Computed values

At the a mean-field microkinetic model on optB88-vdW//rev-vdW-DF2 (worse than guessing on published processes) level, thermal ALD of Mo on Mo(110) from MoI4, then NH3, then H2 (doses: 10 Pa for 2 s then 100 Pa for 10 s then 100 Pa for 10 s, with 5 s purges) (remark: this model missed its lab check; unlimited, CVD-like growth from an endless supply of gas, with solid Mo2N favoured) shows a net Mo growth per cycle (400 °C) of 62 atoms/nm².